Simulation summary

* MoSiSe4 (P-3m1, No. 164), temperature: 300, bands: hse06, doping: 20: Boltzmann transport at a constant relaxation time (r²SCAN's bands fitted to HSE06's, with spin-orbit coupling) p-type Seebeck coefficient S (CRTA, p = 10²⁰ cm⁻³, T = 300 K) 83 uV/K, hole conductivity effective mass m*c (p = 10²⁰ cm⁻³, T = 300 K) 1.06 m_0, p-type Fermi surface complexity factor Nv*K* at 10²⁰ cm⁻³ and 300 K 0.4, p-type PF_max (300 K, τ = 10 fs) 2.4 μW/(cm K²), maximum p-type power factor along the best axis at room temperature (τ = 10 fs) 4.5 μW/(cm K²), peak σS² along the most favourable axis relative to σS² along the least favourable axis at equal p-type doping (300 K) 1.0